Computed values

[DFT (r2SCAN)] Be2Si2C3 (space group P-4m2): crystallographic density Dx = 2.98 g cm⁻³, energy of cohesion = 5.94 eV atom⁻¹
[DFT (r2SCAN)] La2Ac3Ni2Pd2In (space group P2/m): crystallographic density Dx = 8.66 g cm⁻³, energy of cohesion = 4.35 eV atom⁻¹, total DOS at the Fermi energy = 0.767 per eV per atom
[r2SCAN+rVV10] Cs2NiTeS2 (space group P21/m): crystallographic density Dx = 4.42 g cm⁻³, decomposition energy (negative if stable) = 137 meV atom⁻¹, energy of cohesion = 3.37 eV atom⁻¹
[r2SCAN+rVV10] pyrite-type RhSe2 (space group Pa-3): crystallographic density Dx = 7.92 g cm⁻³, decomposition energy (negative if stable) = 48 meV atom⁻¹, energy of cohesion = 4.22 eV atom⁻¹, total DOS at the Fermi energy = 0.76 per eV per atom; vs observed: density 8.012 g/cm³ (pyrite, powder, X-ray density)
[DFT (r2SCAN)] monoclinic La2AgSbO6 (space group P21/c): crystallographic density Dx = 6.94 g cm⁻³, decomposition energy (negative if stable) = 29 meV atom⁻¹, energy of cohesion = 5.52 eV atom⁻¹
[DFT (r2SCAN)] hexagonal intermetallic Mg2PtIn (space group P63/mmc): crystallographic density Dx = 7.60 g cm⁻³, decomposition energy (negative if stable) = 16 meV atom⁻¹, energy of cohesion = 3.49 eV atom⁻¹, total DOS at the Fermi energy = 0.32 per eV per atom
[DFT (r2SCAN)] tetragonal Ag2AlBO4 (space group I-4): crystallographic density Dx = 6.07 g cm⁻³, decomposition energy (negative if stable) = 71 meV atom⁻¹, energy of cohesion = 5.22 eV atom⁻¹
[DFT (r2SCAN)] orthorhombic lithium copper telluride (LiCu2Te2) (space group Pmma): crystallographic density Dx = 5.98 g cm⁻³, decomposition energy (negative if stable) = 20 meV atom⁻¹, total DOS at the Fermi energy = 0.38 per eV per atom